DFT results

When the band of the O-H stretch of OH bonded to Si (one mode per cell) at the reacting site after the step Hf-O-H* + TiCl4 → Hf-O-TiCl3* + HCl (earlier: HfCl4 binds at O-H and loses Cl as HCl, then H2O replaces the grafted group's Cl with OH, releasing HCl (three times)) on α-cristobalite SiO2(101) with a single-silanol density of 4.9 nm⁻² (cell area 1.6 nm²) is calculated with rev-vdW-DF2 (remark: such values missed their lab check in r2SCAN+rVV10; the product may have lower forms), the harmonic normal-mode frequency is 3671 cm^-1.